W3MoSi8 (space group Cmmm), (010) slab, film thickness 7.9 Å / MACE-MPA-0 (machine-learned potential) / surface energy γ: 2.30 J m-2
PbSnS2 (space group Amm2), point defect Sn_S^× (5-fold site), relative to the pure elements, supercell of 24 atoms / r2SCAN+rVV10+SOC (remark: doubtful: it includes the strain energy of another functional's geometry) / defect formation enthalpy ΔH_f: 2.73 eV
titanium, thin (10-10)-oriented layer, slab thickness of about 13 Å / DFT (PBE) / DOS within ~0.2 eV of E_F: 1.252 states/eV per atom
W3MoS8 (space group Pmm2), point defect Nb_W (site 2 of 3), 1 of 6 replaced / r2SCAN+D3(BJ) / unit-cell edge length a: 3.197 Å / unit-cell parameter b: 12.21 Å / cell parameter along the c axis: 5.537 Å / average distance from the impurity site to the 6 nearest atoms: 2.436 Å / change in cell volume per atom: 0.354 %